First-principles data

Q: What does PBEsol give for Hf2ZrVMn2Si4 (space group Cm)?
A: The formation energy is -0.7 eV/atom.

Q: What does r2SCAN give for the (010) surface of CoPt3Ni2 (space group Cmmm) (5.7 Å film) (remark: doubtful: it includes the strain energy of another functional's geometry)?
A: The surface energy is 2.2 J/m2.

Task: estimate the HSE06 result for a neutral vacant antimony site (Va_Sb) (site 1 of 2) in a sheet of Sb3Se4 (simulation box of 28 atoms) (remark: doubtful).
Answer: work function 5.3 eV

Q: What does PBEsol give for the (010) face of Co-Cu-Al compound CoCu2Al4 (space group Cm) (4.1 Å thin film)?
A: The work function is 4.4 eV.

Q: What does optB88-vdW give for a neutral vacant nitrogen site (Va_N) in LiSr4B3N6 (space group Im-3m) (simulation box of 28 atoms)?
A: The net spin moment of the cell is 0.925 μB and the largest spin moment on one atom is 0.086 μB.

Task: estimate the HSE06 result for the (010) face of ordered Ge0.5Si0.5O2 (space group Cmmm) (9.2 Å thin film).
Answer: ionization potential 8.7 eV

Task: estimate the LDA result for the Nb-Rh compound NbRh (space group P4/mmm).
Answer: density of states within about 0.2 eV of the Fermi level 0.827 states/eV per atom and mean Fermi velocity 6.085 10⁵ m/s

Q: What does HSE06 give for the (001) face of orthorhombic TlO4Cl (space group Pnma) (3.7 Å thin film)?
A: The ionization potential is 8.4 eV.

Q: What does HSE12s give for the Ca-La-Co-Bi compound CaLa2CoBi (space group P2/m)?
A: The density of states within about 0.4 eV of the Fermi level is 0.483 states/eV per atom.

Task: estimate the r2SCAN result for ZrNb4VIr2 (space group P-4m2).
Answer: density 11.02 g/cm³, mean distance to the nearest neighbour 2.630 Å, lattice constant a 5.141 Å, lattice constant c 5.119 Å, mean distance from Nb to its 14 nearest neighbours 2.983 Å and mean distance from V to its 14 nearest neighbours 2.978 Å

Task: estimate the r2SCAN+D3(BJ) result for substitutional oxygen on the carbon site (O_C) (next to 3 Nb and 3 Ti) in TiNb3C2N2 (space group R3m) (substitution level 1/8).
Answer: substitution energy -2.9 eV

Q: What does LDA give for substitutional gold on the tin site (Au_Sn) (next to 3 S and 3 Se) in Pb3Sn3S4Se2 (space group P-1) (substitution level 1/9) (remark: doubtful: it includes the strain energy of another functional's geometry)?
A: The substitution energy is 2.2 eV.

Task: estimate the r2SCAN result for the (100) face of ordered CdSe0.5Te0.5 (space group P4/nmm) (4.2 Å thin film).
Answer: mean distance to the nearest neighbour 2.687 Å, distance between the film's outermost nuclei 2.813 Å and shortest distance between two atoms 2.603 Å

Q: What does PBEsol give for the (11-20) face of Co-Pt-Cu compound CoPt2Cu2 (space group R3m) (8.0 Å thin film)?
A: The mean distance to the nearest neighbour is 2.487 Å, the distance between the film's outermost nuclei is 6.670 Å and the shortest distance between two atoms is 2.305 Å.

Task: estimate the LAK result for the hafnium tantalum oxide Hf3TaO (space group R-3m).
Answer: density of states within about 0.4 eV of the Fermi level 0.459 states/eV per atom

Q: What does PET-MAD-S 1.6 (machine-learned potential) give for SrPS4 (space group P-1)?
A: The formation energy is -1.1 eV/atom.